GFN1-xTB (tight binding) predicts that PbSi2N4 in Pm (at 10 GPa) has a calculated band gap E_g of 0.74 eV.